DFT results

c-Si (Fd-3m) at a substitutional N doping level of 7.7×10²⁰ cm⁻³ (atomic fraction 1.56%), periodic impurity array (q = 0), undoped r2SCAN latt. params., site sym. 3m, w/o SOC | HSE06 on r2SCAN geometries (remark: not checked against measurements) | calculated band gap of the undoped host: 1.142 eV
crystalline Si₃Ge (P-4m2) with 3.8×10²⁰ cm⁻³ of In impurities at 1.04% Si-site occupancy, ordered alloy, periodic array of neutral dopants, site beside 2 Si and 2 Ge, at the undoped r2SCAN lattice, site symmetry mm2, no spin-orbit coupling | LAK on r2SCAN geometries (remark: not checked against measurements) | calculated band gap of the undoped host: 0.928 eV
heavily aluminum-doped Si₃Ge (P-4m2) with 4.17% silicon-site substitution (1.5×10²¹ cm⁻³), ordered alloy, periodic array of neutral dopants, site beside 2 Si and 2 Ge, at the undoped r2SCAN lattice, site symmetry mm2, no spin-orbit coupling | DFT (r2SCAN) (remark: not checked against measurements) | calculated band gap of the undoped host: 0.553 eV
Fd-3m Si with [C_Si] = 1.5×10²¹ cm⁻³ (3.12% of lattice sites), neutral dopants arranged periodically, fixed undoped r2SCAN cell, without spin-orbit interaction | DFT (r2SCAN) (remark: not checked against measurements) | calculated band gap of the undoped host: 0.779 eV | calculated gap between the doped cell's filled and empty bands (at the sampled k-points): 0.792 eV
boron-doped 4H-SiC (P6_3mc) containing 1.0×10²¹ cm⁻³ of substitutional B_C (2.08% of that sublattice), neutral dopants periodically arranged on quasi-cubic sites (4 Si neighbors, symmetry 3m), undoped lattice constants from r2SCAN, SOC omitted | TASK on r2SCAN geometries (remark: not checked against measurements) | calculated band gap of the undoped host: 2.954 eV
gallium-doped 4H-SiC (P6_3mc) containing 1.0×10²¹ cm⁻³ of substitutional Ga_C (2.08% of that sublattice), charge-neutral periodic doping, hexagonal site bonded to 4 silicon atoms, cell fixed to the undoped r2SCAN lattice, dopant site symmetry 3m, no spin-orbit interaction | TASK on r2SCAN geometries (remark: not checked against measurements) | calculated band gap of the undoped host: 2.954 eV
Ia-3 In₂O₃ containing 1.9×10²¹ Nb atoms/cm³ in place of 6.25% of the In atoms, dopants: neutral and periodic, site neighbors: 6 O, lattice: undoped r2SCAN, site symmetry: 2, SOC: off | DFT (r2SCAN) (remark: not checked against measurements) | calculated band gap of the undoped host: 1.647 eV
heavily germanium-doped ZnO (P63mc, 6.25% of the zinc replaced, 2.6×10²¹ dopant atoms/cm³), neutral dopants arranged periodically, fixed undoped r2SCAN cell, without spin-orbit interaction | TASK on r2SCAN geometries (remark: not checked against measurements) | calculated band gap of the undoped host: 2.068 eV | calculated gap between the doped cell's filled and empty bands (at the sampled k-points): 1.726 eV